DFT results

crystal; symmetry; case; method; average volume per atom [Å3/atom]
rhombohedral BiK2CsF6; R3; -; HISS+SOC; 22.0
tetragonal In4BaGeSi2; P4/mmm; -; SG4; 25.0
rhombohedral AlCdSbS; R3m; -; optB86b-vdW; 27.5
V6AgNi; Pm-3; -; r2SCAN+SOC; 13.3
tetragonal Al3Ga2InP6; P-4m2; at 1.5 GPa; LAK; 21.4
Ta2Nb5; I4/mmm; -; DFT-HSE06; 17.9
monoclinic AlVO4 (aluminium vanadate); P2/c; at 3 GPa; DFT-r2SCAN; 9.0
trigonal VTa2C3; P-3m1; -; WC; 10.3